Computed values

The 16 O atoms (those within 4 Å of the defect) at an O vacancy with one H 2.9 Å away (charge -1; as H on metal; the missing O was bonded to 3 In and 1 Zn; the metals nearest to the vacant site are In at 1.9 Å, In at 2.1 Å, Zn at 2.2 Å, In at 2.2 Å and In at 3.6 Å) in amorphous indium gallium zinc oxide with an atomic ratio of In:Ga:Zn = 4:1:1 was studied in r2SCAN meta-GGA (remark: not checked against measurements; a learned potential made the glass; it may ionize in a larger cell; metals trap two of the electrons, and in HSE06 such forms are almost never as stable as charge +1; without the cell's charged background, about 0.2 eV higher per unit of positive charge), where its initial-state ⟨EB(defect) − EB(no defect)⟩ for the O 1s level of the same atoms equals -0.06 eV. Within HSE06 (partly with r2SCAN force constants) + T-matrix, a vacancy on O's site in monoclinic HfO2 (P21/c) (threefold O site, neutral) (remark: not checked against measurements; the host's anharmonic force constants fit less well than usual; a lower structure may have been missed; this charge state may not be the stable one) is found to have a ν_res, lowest resonant scattering frequency of phonons, sharp or broad, from phase shifts of 3.0 THz.